DFT results

When interstitial O paired with Ni substituting for Cu in copper (Fm-3m, cubic) (108-site cell, d_pair = 1.87 Å, 4 host neighbors in common, CN(O–Cu) = 5) is calculated with r2SCAN (remark: not checked against measurements), the Eb (positive if bound) is 0.088 eV.